With DFT (r2SCAN), we obtain for Na₂ThP₂ [P3̄m1] a lowest optical phonon at the zone centre (negative if imaginary) of 119.5 cm⁻¹, a mean electronic relative permittivity of 8.100 and a long-wavelength refractive index (mean over directions) of 2.846.

Calculations on Sc3ZnIn3Si2 [P-62m] with DFT-PBEsol yield a lowest optical phonon at the zone centre (negative if imaginary) of 88.59 cm⁻¹, a resistivity from phonons at 300 K (in the basal plane) of 51.50 μΩ cm, a resistivity from phonons at 300 K (along c) of 63.30 μΩ cm, an electron-phonon coupling constant λ of 0.527 and an electrons' mean free path at 300 K of 3.659 nm.

With DFT (r2SCAN), we obtain for Ba3Zn3AsP2H3 [R3] a lowest optical phonon at the zone centre (negative if imaginary) of 72.20 cm⁻¹, a mean electronic relative permittivity of 8.944 and a long-wavelength refractive index (mean over directions) of 2.991.

With DFT-PBEsol, we obtain for Ga₂B₃As₃Sb₂ [Imm2] (at p = 16 GPa) a lowest optical phonon at the zone centre (negative if imaginary) of 34.72 cm⁻¹.

Calculations on LuBiO₃ [R3̄] (at p = 4 GPa) with DFT (r2SCAN) yield a lowest optical phonon at the zone centre (negative if imaginary) of 108.3 cm⁻¹, a mean electronic relative permittivity of 5.200, a long-wavelength refractive index (mean over directions) of 2.280 and a birefringence (extraordinary less ordinary index) of -0.043.

Calculations on Sc₂ZrGaC [P4/mmm] (in the Sc₂TiGaC lattice) with DFT-PBEsol yield a lowest optical phonon at the zone centre (negative if imaginary) of 139.4 cm⁻¹.

Calculations on LiNbOsPb [F-43m] with DFT (r2SCAN) yield a lowest optical phonon at the zone centre (negative if imaginary) of 149.0 cm⁻¹, a mean electronic relative permittivity of 24.39, a long-wavelength refractive index (mean over directions) of 4.939 and a birefringence (extraordinary less ordinary index) of 0.000.

With hybrid DFT (HSE06), we obtain for Nb5Ga [P2/m] a lowest optical phonon at the zone centre (negative if imaginary) of 106.6 cm⁻¹.

With DFT (r2SCAN), we obtain for Sr₃AlO [Pm3̄m] (in the Sr₃InO lattice) a lowest optical phonon at the zone centre (negative if imaginary) of 83.31 cm⁻¹.

Calculations on delta-Pd₂Al₃ with AM05 yield a lowest optical phonon at the zone centre (negative if imaginary) of 149.4 cm⁻¹.

Calculations on SnSi₅ [I4̄m2] (at p = 4.5 GPa) with DFT-PBEsol yield a lowest optical phonon at the zone centre (negative if imaginary) of 71.49 cm⁻¹, a mean lattice thermal conductivity at 300 K of 34.11 W/(m K), a lattice thermal conductivity across the c axis at 300 K of 40.26 W/(m K) and a mean lattice thermal conductivity at 300 K with a single isotope of each element of 36.81 W/(m K).

With DFT-PBEsol, we obtain for TlSbTeO₆ [P312] ((0001) biaxial strain, ε = +2%) a lowest optical phonon at the zone centre (negative if imaginary) of 45.80 cm⁻¹, a mean electronic relative permittivity of 4.129, a long-wavelength refractive index (mean over directions) of 2.032 and a birefringence (extraordinary less ordinary index) of -0.081.

Calculations on InAl₃Sb₄ [Pmm2] with DFT (r2SCAN) yield a lowest optical phonon at the zone centre (negative if imaginary) of 48.59 cm⁻¹, a mean electronic relative permittivity of 11.11 and a long-wavelength refractive index (mean over directions) of 3.333.

With DFT (r2SCAN), we obtain for K₂CdSnS₄ [I4̄2m] (at p = 4.5 GPa) a lowest optical phonon at the zone centre (negative if imaginary) of 71.96 cm⁻¹, a mean electronic relative permittivity of 4.958, a long-wavelength refractive index (mean over directions) of 2.227 and a birefringence (extraordinary less ordinary index) of 0.272.

Calculations on MgCu₂SiSeTe₃ [Cm] ((001) biaxial strain, ε = +0.75%) with HISS yield a lowest optical phonon at the zone centre (negative if imaginary) of 55.99 cm⁻¹.

With hybrid DFT (HSE06), we obtain for Cd₂ZnSeTe₂ [I4̄m2] a lowest optical phonon at the zone centre (negative if imaginary) of 43.26 cm⁻¹.

With hybrid DFT (HSE06), we obtain for YSc₃In₂N₆ [P3m1] (+4.5% biaxial (101̄0) strain at constant perpendicular cell length) a lowest optical phonon at the zone centre (negative if imaginary) of 54.58 cm⁻¹.

Calculations on K3RbBr4 [Cmmm] with DFT (r2SCAN) yield a lowest optical phonon at the zone centre (negative if imaginary) of 38.68 cm⁻¹, a mean electronic relative permittivity of 2.435 and a long-wavelength refractive index (mean over directions) of 1.561.

With MACE-MPA-0 (machine-learned potential), we obtain for HfTiOS [R3m] a lowest optical phonon at the zone centre (negative if imaginary) of 114.9 cm⁻¹.

Calculations on ScZn2 [P6/mmm] with DFT (r2SCAN) yield a lowest optical phonon at the zone centre (negative if imaginary) of 119.4 cm⁻¹.

Calculations on Ta5NbC4 [P4/m] (at 6 GPa) with DFT-PBEsol yield a lowest optical phonon at the zone centre (negative if imaginary) of 97.34 cm⁻¹.

Calculations on GdAsO4 [I41/amd] (+1.12% shear strain between [110] and [001]) with DFT (r2SCAN) yield a lowest optical phonon at the zone centre (negative if imaginary) of 88.25 cm⁻¹.

With DFT (r2SCAN), we obtain for Hf₃O [R3̄c] a lowest optical phonon at the zone centre (negative if imaginary) of 93.99 cm⁻¹.

With DFT (r2SCAN), we obtain for Si₄GeSn₃ [Amm2] a lowest optical phonon at the zone centre (negative if imaginary) of 56.70 cm⁻¹.